DFT results

Task: estimate the transition-state theory with Eckart tunneling on ωB97M-V//ωB97X-D3(BJ) result for the metathesis reaction MoH(O)2I + SiH4 → MoH2(O)2 + SiH3I in the gas phase (remark: not checked against measurements).
Answer: log10 of the reaction probability per collision (100 °C, high-pressure limit) -16.0, log10 of the reaction probability per collision (200 °C, high-pressure limit) -13.5, log10 of the reaction probability per collision (300 °C, high-pressure limit) -11.9 and log10 of the reaction probability per collision (400 °C, high-pressure limit) -10.7

Task: estimate the transition-state theory with Eckart tunneling on ωB97M-V//ωB97X-D3(BJ) result for the metathesis reaction PtHCl(CO)2 + SiH4 → PtH2(CO)2 + SiH3Cl in the gas phase (remark: not checked against measurements).
Answer: log10 of the reaction probability per collision (100 °C, high-pressure limit) -13.6, log10 of the reaction probability per collision (200 °C, high-pressure limit) -11.6, log10 of the reaction probability per collision (300 °C, high-pressure limit) -10.3 and log10 of the reaction probability per collision (400 °C, high-pressure limit) -9.4

Task: estimate the transition-state theory with Eckart tunneling on ωB97M-V//ωB97X-D3(BJ) result for the gas-phase abstraction Ti(N(CH3)2)3Cp + CH3 → Ti(CH3NCH2)(N(CH3)2)2Cp + CH4 (remark: not checked against measurements).
Answer: log10 of the reaction probability per collision (100 °C, high-pressure limit) -8.5, log10 of the reaction probability per collision (200 °C, high-pressure limit) -7.7, log10 of the reaction probability per collision (300 °C, high-pressure limit) -7.2 and log10 of the reaction probability per collision (400 °C, high-pressure limit) -6.8

Q: What does transition-state theory with Eckart tunneling on ωB97M-V//ωB97X-D3(BJ) give for the gas-phase abstraction Al(CH3CH(CH3)O)(CH3)2 + H → Al(CH3C(CH3)O)(CH3)2 + H2?
A: The log10 of the reaction probability per collision (100 °C, high-pressure limit) is -6.0, the log10 of the reaction probability per collision (200 °C, high-pressure limit) is -5.3, the log10 of the reaction probability per collision (300 °C, high-pressure limit) is -4.9 and the log10 of the reaction probability per collision (400 °C, high-pressure limit) is -4.5.

Task: estimate the transition-state theory with Eckart tunneling on ωB97M-V//ωB97X-D3(BJ) result for the gas-phase abstraction Pt(MeCp)(CH3)3 + O → Pt(cyclo[C(CH2)CHCHCHCH])(CH3)3 + OH (remark: not checked against measurements).
Answer: log10 of the reaction probability per collision (100 °C, high-pressure limit) -5.0, log10 of the reaction probability per collision (200 °C, high-pressure limit) -4.7, log10 of the reaction probability per collision (300 °C, high-pressure limit) -4.4 and log10 of the reaction probability per collision (400 °C, high-pressure limit) -4.2

Q: What does transition-state theory with Eckart tunneling on ωB97M-V//ωB97X-D3(BJ) give for SiI3OCH3 + HI → SiI4 + CH3OH (gas-phase protonolysis) (remark: this method missed its lab check on rates)?
A: The log10 of the reaction probability per collision (100 °C, high-pressure limit) is -19.3, the log10 of the reaction probability per collision (200 °C, high-pressure limit) is -16.3, the log10 of the reaction probability per collision (300 °C, high-pressure limit) is -14.3 and the log10 of the reaction probability per collision (400 °C, high-pressure limit) is -12.9.

Task: estimate the transition-state theory with Eckart tunneling on ωB97M-V//ωB97X-D3(BJ) result for the gas-phase protolysis Pt(CH3)3Cp + CH3SH → Pt(CH3S)(CH3)2Cp + CH4 (remark: this method missed its lab check on rates).
Answer: log10 of the reaction probability per collision (100 °C, high-pressure limit) -26.0, log10 of the reaction probability per collision (200 °C, high-pressure limit) -21.8, log10 of the reaction probability per collision (300 °C, high-pressure limit) -19.0 and log10 of the reaction probability per collision (400 °C, high-pressure limit) -16.9

Q: What does transition-state theory with Eckart tunneling on ωB97M-V//ωB97X-D3(BJ) give for the gas-phase reaction of Pt(CH3)2 with HF giving the oxidative-addition product PtH(CH3)2F (remark: this method missed its lab check on rates; may be far slower at low pressure)?
A: The log10 of the reaction probability per collision (100 °C, high-pressure limit) is -11.0, the log10 of the reaction probability per collision (200 °C, high-pressure limit) is -9.5, the log10 of the reaction probability per collision (300 °C, high-pressure limit) is -8.4 and the log10 of the reaction probability per collision (400 °C, high-pressure limit) is -7.6.

Q: What does transition-state theory with Eckart tunneling on ωB97M-V//ωB97X-D3(BJ) give for the gas-phase ligand exchange Cu(iPr-amd) + SiH2Cl2 → CuH + SiHCl2N(C(CH3)(NCH(CH3)2))(CH(CH3)2) (iPr-amd: N,N'-diisopropylacetamidinate) (remark: not checked against measurements; overstated, as the saddle lies below the reactants)?
A: The log10 of the reaction probability per collision (100 °C, high-pressure limit) is -6.3, the log10 of the reaction probability per collision (200 °C, high-pressure limit) is -6.4, the log10 of the reaction probability per collision (300 °C, high-pressure limit) is -6.5 and the log10 of the reaction probability per collision (400 °C, high-pressure limit) is -6.5.

Q: What does transition-state theory with Eckart tunneling on ωB97M-V//ωB97X-D3(BJ) give for the abstraction reaction HfI4 + SiCl3 → HfI3 + SiCl3I in the gas phase (remark: not checked against measurements; part of the path wasn't followed, so the barrier may be higher; strong spin-orbit coupling is left out)?
A: The log10 of the reaction probability per collision (100 °C, high-pressure limit) is -8.1, the log10 of the reaction probability per collision (200 °C, high-pressure limit) is -7.4, the log10 of the reaction probability per collision (300 °C, high-pressure limit) is -7.0 and the log10 of the reaction probability per collision (400 °C, high-pressure limit) is -6.7.

Q: What does transition-state theory with Eckart tunneling on ωB97M-V//ωB97X-D3(BJ) give for the gas-phase ligand exchange Ru(MeCp)2 + Al(CH3)3 → Ru(MeCp)(CH3) + Al(MeCp)(CH3)2 (remark: not checked against measurements; in ωB97M-V at 300 °C it's limited by the products' separation, so only an upper bound; one step's saddle wasn't found in DFT)?
A: The log10 of the reaction probability per collision (100 °C, high-pressure limit) is -39.7, the log10 of the reaction probability per collision (200 °C, high-pressure limit) is -30.8, the log10 of the reaction probability per collision (300 °C, high-pressure limit) is -25.0 and the log10 of the reaction probability per collision (400 °C, high-pressure limit) is -20.9.

Q: What does transition-state theory with Eckart tunneling on ωB97M-V//ωB97X-D3(BJ) give for W(CH3O)2F4 + CH3OH → W(CH3O)3F3 + HF (gas-phase protonolysis) (remark: this method missed its lab check on rates)?
A: The log10 of the reaction probability per collision (100 °C, high-pressure limit) is -13.0, the log10 of the reaction probability per collision (200 °C, high-pressure limit) is -11.5, the log10 of the reaction probability per collision (300 °C, high-pressure limit) is -10.5 and the log10 of the reaction probability per collision (400 °C, high-pressure limit) is -9.8.

Q: What does transition-state theory with Eckart tunneling on ωB97M-V//ωB97X-D3(BJ) give for the gas-phase protolysis MoCp2Cl2 + N2H4 → Mo(NH2NH)Cp2Cl + HCl (remark: this method missed its lab check on rates)?
A: The log10 of the reaction probability per collision (100 °C, high-pressure limit) is -19.5, the log10 of the reaction probability per collision (200 °C, high-pressure limit) is -16.6, the log10 of the reaction probability per collision (300 °C, high-pressure limit) is -14.7 and the log10 of the reaction probability per collision (400 °C, high-pressure limit) is -13.4.

Task: estimate the transition-state theory with Eckart tunneling on ωB97M-V//ωB97X-D3(BJ) result for the metathesis reaction GeCl4 + SiF4 → GeCl3F + SiClF3 in the gas phase (remark: not checked against measurements).
Answer: log10 of the reaction probability per collision (100 °C, high-pressure limit) -27.7, log10 of the reaction probability per collision (200 °C, high-pressure limit) -22.8, log10 of the reaction probability per collision (300 °C, high-pressure limit) -19.6 and log10 of the reaction probability per collision (400 °C, high-pressure limit) -17.4

Task: estimate the transition-state theory with Eckart tunneling on ωB97M-V//ωB97X-D3(BJ) result for the gas-phase reaction Cu(iPr-amd) + NH2 → Cu(CH3CH(CH3)NC(CH3)NC(CH3)CH3) + NH3 (iPr-amd: N,N'-diisopropylacetamidinate) (remark: not checked against measurements; in ωB97M-V at 300 °C it's limited by collisions, so only an upper bound; overstated, as the saddle lies below the reactants).
Answer: log10 of the reaction probability per collision (100 °C, high-pressure limit) 0.0, log10 of the reaction probability per collision (200 °C, high-pressure limit) 0.0, log10 of the reaction probability per collision (300 °C, high-pressure limit) 0.0 and log10 of the reaction probability per collision (400 °C, high-pressure limit) 0.0

Q: What does transition-state theory with Eckart tunneling on ωB97M-V//ωB97X-D3(BJ) give for the gas-phase protolysis Sc(Me-amd)Cp2 + CH3OH → Sc(Me-amd)(CH3O)Cp + CpH (Me-amd: N,N'-dimethylacetamidinate) (remark: this method missed its lab check on rates)?
A: The log10 of the reaction probability per collision (100 °C, high-pressure limit) is -11.9, the log10 of the reaction probability per collision (200 °C, high-pressure limit) is -10.7, the log10 of the reaction probability per collision (300 °C, high-pressure limit) is -9.9 and the log10 of the reaction probability per collision (400 °C, high-pressure limit) is -9.3.

Task: estimate the transition-state theory with Eckart tunneling on ωB97M-V//ωB97X-D3(BJ) result for the gas-phase protolysis MoO2(acac)2 + CH3CH(CH3)OH → MoO2(CH3CH(CH3)O)(acac) + Hacac (Hacac: acetylacetone (enol), acac: acetylacetonate) (remark: this method missed its lab check on rates; overstated, as the saddle lies below the reactants).
Answer: log10 of the reaction probability per collision (100 °C, high-pressure limit) -4.4, log10 of the reaction probability per collision (200 °C, high-pressure limit) -4.9, log10 of the reaction probability per collision (300 °C, high-pressure limit) -5.2 and log10 of the reaction probability per collision (400 °C, high-pressure limit) -5.5

Q: What does transition-state theory with Eckart tunneling on ωB97M-V//ωB97X-D3(BJ) give for RuOClF3 + HCl → RuOCl2F2 + HF (gas-phase protonolysis) (remark: this method missed its lab check on rates)?
A: The log10 of the reaction probability per collision (100 °C, high-pressure limit) is -9.9, the log10 of the reaction probability per collision (200 °C, high-pressure limit) is -8.7, the log10 of the reaction probability per collision (300 °C, high-pressure limit) is -7.9 and the log10 of the reaction probability per collision (400 °C, high-pressure limit) is -7.4.

Task: estimate the transition-state theory with Eckart tunneling on ωB97M-V//ωB97X-D3(BJ) result for the metathesis reaction TaH(CH3)2Cl2 + AlH3 → TaH2(CH3)Cl2 + AlH2(CH3) in the gas phase (remark: not checked against measurements; overstated, as the saddle lies below the reactants).
Answer: log10 of the reaction probability per collision (100 °C, high-pressure limit) -0.4, log10 of the reaction probability per collision (200 °C, high-pressure limit) -1.2, log10 of the reaction probability per collision (300 °C, high-pressure limit) -1.8 and log10 of the reaction probability per collision (400 °C, high-pressure limit) -2.3

Q: What does transition-state theory with Eckart tunneling on ωB97M-V//ωB97X-D3(BJ) give for MoF5 + H2O2 → Mo(OOH)F4 + HF (gas-phase protonolysis) (remark: this method missed its lab check on rates)?
A: The log10 of the reaction probability per collision (100 °C, high-pressure limit) is -5.7, the log10 of the reaction probability per collision (200 °C, high-pressure limit) is -5.6, the log10 of the reaction probability per collision (300 °C, high-pressure limit) is -5.6 and the log10 of the reaction probability per collision (400 °C, high-pressure limit) is -5.5.

Q: What does transition-state theory with Eckart tunneling on ωB97M-V//ωB97X-D3(BJ) give for Co(CH2CHCH2)(CO)3 + H2O2 → Co(OOH)(CO)3 + CH3CHCH2 (gas-phase protonolysis) (remark: this method missed its lab check on rates; needs a change of spin, so may be far slower; another path, which needs no crossing of spins, may set the rate)?
A: The log10 of the reaction probability per collision (100 °C, triplet path, high-pressure limit) is -14.9, the log10 of the reaction probability per collision (200 °C, triplet path, high-pressure limit) is -12.5, the log10 of the reaction probability per collision (300 °C, triplet path, high-pressure limit) is -10.9 and the log10 of the reaction probability per collision (400 °C, triplet path, high-pressure limit) is -9.7.

Task: estimate the transition-state theory with Eckart tunneling on ωB97M-V//ωB97X-D3(BJ) result for the insertion reaction MoO2Br2 + SiHCl → MoO2(SiHBrCl)Br in the gas phase (remark: this method missed its lab check on rates; in ωB97M-V at 300 °C it's limited by collisions, so only an upper bound; overstated, as the saddle lies below the reactants; may be far slower at low pressure).
Answer: log10 of the reaction probability per collision (100 °C, high-pressure limit) 0.0, log10 of the reaction probability per collision (200 °C, high-pressure limit) 0.0, log10 of the reaction probability per collision (300 °C, high-pressure limit) 0.0 and log10 of the reaction probability per collision (400 °C, high-pressure limit) 0.0

Task: estimate the transition-state theory with Eckart tunneling on ωB97M-V//ωB97X-D3(BJ) result for the gas-phase reaction of CuCl with HBr giving the oxidative-addition product CuHBrCl (remark: this method missed its lab check on rates; needs a change of spin, so may be far slower; may be far slower at low pressure; a path in another spin may be far faster).
Answer: log10 of the reaction probability per collision (100 °C, triplet path, high-pressure limit) -35.3, log10 of the reaction probability per collision (200 °C, triplet path, high-pressure limit) -28.2, log10 of the reaction probability per collision (300 °C, triplet path, high-pressure limit) -23.6 and log10 of the reaction probability per collision (400 °C, triplet path, high-pressure limit) -20.3